Within ωB97M-V//r2SCAN+rVV10 with a CCSD(T) cluster correction, the reaction SiH3CH3(g) + H* → SiH2CH3* + H2(g) (exchange with a surface group; the two bonds swap partners) at a surface Ge atom on (110) face of germanium capped with hydrogen atoms (1.36 nm² supercell) (remark: not checked against measurements) is found to have an E_ads before reaction (negative = bound) of -0.24 eV, an E(separated products) − E(separated reactants) of -0.30 eV, an energy of the adsorbed products relative to the separated reactants, before desorption of -0.34 eV and a ΔE_des of the gaseous product of 0.04 eV.
The reaction N-H* + Al(NMe2)3 → N-Al(NMe2)2* + HNMe2 (first ligand exchange) on β-Si3N4(0001) surface with 6.0 NH2/nm² and 6.0 NH/nm² (cell area 1.50 nm²) was studied in HSE06-D3(BJ)//r2SCAN+rVV10 (remark: not checked against measurements), where its adsorption energy E_ads of the reactant (negative = exothermic) equals -1.46 eV, its net energy change from isolated reactants to isolated products equals -0.44 eV, its E(separated products) − E(separated reactants) at the best site found equals -1.16 eV, its reaction energy ΔEr before product desorption, referenced to the separated reactants equals -1.95 eV and its energy required to desorb the gaseous product equals 1.51 eV.
The reaction O-H* + V(NMe2)4 → O-V(NMe2)3* + HNMe2 (first ligand exchange) on α-cristobalite SiO2(101) with 4.9 single silanols per nm² (1.63 nm² cell) was studied in r2SCAN+rVV10 (remark: not checked against measurements), where its E_ads before reaction (negative = bound) equals -0.98 eV, its E(separated products) − E(separated reactants) equals -1.00 eV, its energy of the separated products relative to the separated reactants, at the best site found equals -1.29 eV, its energy of the adsorbed products relative to the separated reactants, before desorption equals -1.30 eV and its ΔE_des of the gaseous product equals 0.30 eV.
Within HSE06-D3(BJ)//r2SCAN+rVV10 with a ωB97M-V cluster correction, the etch step (*Si)2(*SiBr)SiBr + HF(g) → (*Si)2SiBrF + *SiHBr (HF breaking the Si-Si dimer bond) on Si(100)-(2×1), with one Br on each dimer atom (1.18 nm² cell) (remark: not checked against measurements) is found to have an adsorption energy E_ads before reaction (negative = exothermic) of -0.13 eV and a reaction energy from separated reactants to product of -0.31 eV.
The ligand transfer F* + Al(C2H5)3 → C2H5* + AlF(C2H5)2, which hands C2H5 to a top Al atom (originally bonded to 2 O and 2 F) on fluorinated α-phase Al2O3(0001) with 10.2 F per square nanometre (1.37 nm² supercell) was studied in rev-vdW-DF2//r2SCAN+rVV10 (remark: not checked against measurements; the starting site has a lower form), where its E_ads before reaction (negative = bound) equals -1.17 eV, its energy of reaction between the separated reactants and the separated products equals -0.54 eV, its ΔE from separated reactants to adsorbed products, prior to desorption equals -1.46 eV and its energy change on desorption of the gaseous product equals 0.92 eV.